Within GGA-PBEsol, Mo2Co3RhCu2 (C222) (remark: doubtful: it relaxed to a cell whose proportions differ from the given one's by over 8%) is found to have a bulk modulus of 264 GPa.